First-principles data

We ran r²SCAN on Rb2MnCrO4 (I-4, No. 82) and found that its density is 4.18 g/cm³, its energy above competing phases is 39 meV/atom and its cohesive energy is 4.43 eV/atom.